{"compound": "gaseous RuH2(PF3)3", "system": "name: dihydridotris(trifluorophosphine)ruthenium", "method": "ωB97X-D3(BJ)", "shortest Ru-H distance (center to ligand) [Å]": 1.549, "longest Ru-H distance (center to ligand) [Å]": 1.647, "shortest Ru-P distance (center to ligand) [Å]": 2.201, "longest Ru-P distance (center to ligand) [Å]": 2.211, "H-Ru-H angle [degrees]": 90, "smallest H-Ru-P angle [degrees]": 79}